| Crystal | Space group | Case | Method | Calculated E_gap [eV] |
|---|---|---|---|---|
| Nb2MgS4 | Pnnm, orthorhombic | (001) surface, 5.0 Å film | PBEsol+DMFT | 0.0 |